CaPtPdGa5(010) surface [Imm2, no. 44], 11.0 Å film by r2SCAN → surface energy 1.05 J m-2
K2CdSbH(100) surface [P21/m, no. 11], 7.1 Å film by LDA → surface energy 0.25 J m-2
Sr4Sb2N [I4/mmm], (100) surface, 5.0 Å film by PBEsol → surface energy 0.59 J m-2
B19′ NiTi(001) surface, 18.6 Å film by EAM (force field) (remark: doubtful) → surface energy 1.71 J m-2
YScCSe(11-20) surface [R3m, no. 160], 3.6 Å film by r2SCAN → surface energy 1.10 J m-2
Y2CuAl3 [P3m1], (11-20) surface, 6.6 Å film by BEEF-vdW (remark: doubtful: it includes the strain energy of another functional's geometry) → surface energy 1.33 J m-2
AgCuF3(100) surface [Pnma, no. 62], 8.3 Å film by PBEsol → surface energy 0.27 J m-2
PdIn2 [Fm-3m], (111) surface, 14.7 Å film by LDA (remark: doubtful: it includes the strain energy of another functional's geometry) → surface energy 0.94 J m-2
Co5Pd2(100) surface [C2/m, no. 12], 8.4 Å film by PET-OMat-S (machine-learned potential) → surface energy 1.99 J m-2
MgZn2O3(100) surface [Pmn21, no. 31], 9.7 Å film by r2SCAN → surface energy 1.27 J m-2
ordered AlP0.2Sb0.8(11-20) surface [R3m, no. 160], 8.5 Å film by HISS (remark: doubtful: it includes the strain energy of another functional's geometry) → surface energy 0.65 J m-2
HfPt3Pd4 [Immm], (010) surface, 4.0 Å film by rev-vdW-DF2 (remark: doubtful: it includes the strain energy of another functional's geometry) → surface energy 2.15 J m-2
Hf4Ru3Ir(100) surface [I4/mmm, no. 139], 9.1 Å film by HSE06 (remark: doubtful: it includes the strain energy of another functional's geometry) → surface energy 2.21 J m-2
Sr5CaZn6(100) surface [Cmmm, no. 65], 8.0 Å film by AM05 → surface energy 0.85 J m-2
barium chromate(VI) [I41/amd, no. 141], (110)-oriented surface, 11.1 Å film by PBEsol+U (remark: doubtful: it includes the strain energy of another functional's geometry) → surface energy 0.34 J m-2
Ta4NiP [P4/mcc], (101) surface, 5.7 Å film by LDA (remark: doubtful: it includes the strain energy of another functional's geometry) → surface energy 3.13 J m-2